| crystal | space group | case | method | remark | result |
|---|---|---|---|---|---|
| tetragonal Sr2Zn4GeSi3 | P-4m2 | neutral H in an interstitial position (H_i), 30-atom host supercell | r²SCAN | - | density of states within about 0.4 eV of the Fermi level 0.175 states/eV per atom |
| SrHf2N3 | C2/m | F substituting for N (4-fold site), 1 in 15 | PBEsol | - | density of states within about 0.4 eV of the Fermi level 0.263 states/eV per atom |
| monoclinic TaW2S6 | Cm | - | rVV10 | doubtful: the average over energy may be far from the value at the Fermi level itself, and can even change the other way | density of states within about 0.4 eV of the Fermi level 0.305 states/eV per atom |
| tetragonal Ta4Ir5 | I4/mmm | - | PBEsol | - | density of states within about 0.4 eV of the Fermi level 0.624 states/eV per atom |
| monoclinic Sc4AsS2 | P2_1/m | Ge-on-As substitution (Ge_As), on 1 of 4 sublattice sites | PBEsol | doubtful: it relaxed to a cell whose proportions differ from the given one's by over 8% | density of states within about 0.4 eV of the Fermi level 0.590 states/eV per atom |
| triclinic Zr2TaSe5Te | P1 | neutral vacant Ta site (Va_Ta), 36-atom host supercell | HSE06+D3(BJ) | - | density of states within about 0.4 eV of the Fermi level 0.138 states/eV per atom |
| A15 Ta3Au | - | W-on-Ta substitution (W_Ta), on 1 of 24 sublattice sites | HSE06 | - | density of states within about 0.4 eV of the Fermi level 0.873 states/eV per atom |
| CsCl-type PdCu | - | Hf-on-Pd substitution (Hf_Pd), on 1 of 16 sublattice sites | PBEsol | doubtful: the average over energy may be far from the value at the Fermi level itself, and can even change the other way | density of states within about 0.4 eV of the Fermi level 0.476 states/eV per atom |
| tetragonal LaMn2BSi2 | P4/mmm | Sn-on-Si substitution (Sn_Si), on 1 of 8 sublattice sites | PBEsol | - | density of states within about 0.4 eV of the Fermi level 0.615 states/eV per atom; spin polarisation near the Fermi level -17.49 %; net spin moment of the cell 4.447 μB; largest spin moment on one atom 0.638 μB |
| tetragonal CrPd14Te | P4/mmm | neutral vacant Pd site (Va_Pd) (site 3 of 5), 32-atom host supercell | HSE06 | - | density of states within about 0.4 eV of the Fermi level 0.703 states/eV per atom; spin polarisation near the Fermi level 38.05 %; largest spin moment on one atom 3.744 μB |
| monoclinic Zr3Ta4C7 | C2/m | Ti-on-Zr substitution (Ti_Zr) (site 1 of 2), on 1 of 9 sublattice sites | r2SCAN+SOC | - | density of states within about 0.4 eV of the Fermi level 0.261 states/eV per atom |
| monoclinic Ti3Co3Ni2Al2 | C2/m | - | PBEsol | - | density of states within about 0.4 eV of the Fermi level 0.831 states/eV per atom |
| hexagonal CaAg6Ga4 | P-6m2 | Au-on-Ag substitution (Au_Ag) (10-fold site), on 1 of 18 sublattice sites | PBEsol | - | density of states within about 0.4 eV of the Fermi level 0.358 states/eV per atom |
| hexagonal Sc3O | P6_3/mcm | neutral vacant O site (Va_O), 24-atom host supercell | r²SCAN | - | density of states within about 0.4 eV of the Fermi level 1.119 states/eV per atom |
| Ca2LaCu4Ga2 | C2/m | neutral Cu vacancy (10-fold site), 27-atom cell | r²SCAN | - | density of states within about 0.4 eV of the Fermi level 0.564 states/eV per atom |
| tetragonal Sn2Si3C2Ge3 | I-4m2 | Ga-on-Si substitution (Ga_Si) (next to 4 C), on 1 of 15 sublattice sites | r2SCAN+SOC | - | density of states within about 0.4 eV of the Fermi level 0.088 states/eV per atom |
| monoclinic Sn4Si12C4Ge11P | Cm | - | HSE06 | - | density of states within about 0.4 eV of the Fermi level 0.081 states/eV per atom |
| L12 PdCu3 | - | Bi-on-Pd substitution (Bi_Pd), on 1 of 8 sublattice sites | vdW-DF2 | - | density of states within about 0.4 eV of the Fermi level 0.284 states/eV per atom |
| AgCuZnGeTe4 | I-4 | Au substituting for Ag, 1 in 4 | HSE06 | - | density of states within about 0.4 eV of the Fermi level 0.035 states/eV per atom |
| hexagonal Ca2PtAl3 | P6_3/mmc | neutral vacant Al site (Va_Al), 36-atom host supercell | r2SCAN+SOC | - | density of states within about 0.4 eV of the Fermi level 0.361 states/eV per atom |
| tetragonal TiNb2Cu12 | I4/m | - | r²SCAN | - | density of states within about 0.4 eV of the Fermi level 0.543 states/eV per atom; energy of mixing from NbCu4 and TiCu4 in the I4/m structure 3.935 meV/atom |
| Chevrel phase CaMo6S8 | - | - | r²SCAN | - | density of states within about 0.4 eV of the Fermi level 0.514 states/eV per atom |
| monoclinic Sn2SiGe4C | Pm | - | r²SCAN | - | density of states within about 0.4 eV of the Fermi level 0.137 states/eV per atom; energy of mixing from Sn2Ge5C and Sn2Si5C in the Pm structure -15.42 meV/atom |
| 6H-barium ruthenate | - | F-on-O substitution (F_O) (site 1 of 2), on 1 of 18 sublattice sites | r2SCAN+D3(BJ)-ATM | - | density of states within about 0.4 eV of the Fermi level 0.624 states/eV per atom |
| triclinic TaMo3Se7Te | P1 | As-on-Se substitution (As_Se) (site 1 of 7), on 1 of 14 sublattice sites | rVV10 | - | density of states within about 0.4 eV of the Fermi level 0.523 states/eV per atom |
| cubic K2NbRuO6 | Fm-3m | neutral vacant Nb site (Va_Nb), 40-atom host supercell | r²SCAN | doubtful | density of states within about 0.4 eV of the Fermi level 0.285 states/eV per atom |
| hexagonal barium disilicide | P6/mmm | Li-on-Si substitution (Li_Si), on 1 of 24 sublattice sites | r2SCAN+rVV10 | - | density of states within about 0.4 eV of the Fermi level 0.438 states/eV per atom |
| tetragonal Zr2InSn | P4/mmm | Cd-on-In substitution (Cd_In), on 1 of 8 sublattice sites | r²SCAN | - | density of states within about 0.4 eV of the Fermi level 0.516 states/eV per atom |
| rhombohedral Al4Zr2C5 | R-3m | Mo-on-Zr substitution (Mo_Zr), on 1 of 6 sublattice sites | PBEsol | - | density of states within about 0.4 eV of the Fermi level 0.205 states/eV per atom |
| NbRh3 | Pm-3m | Al substituting for Rh, 8.33% Al | r²SCAN | - | density of states within about 0.4 eV of the Fermi level 0.505 states/eV per atom |
| Rh2Pt | I4/mmm | - | HSE06 | - | density of states within about 0.4 eV of the Fermi level 1.041 states/eV per atom |
| cubic Ti6Rh7Al16 | Fm-3m | neutral vacant Al site (Va_Al) (9-fold site), 29-atom host supercell | HSE03 | - | density of states within about 0.4 eV of the Fermi level 0.469 states/eV per atom |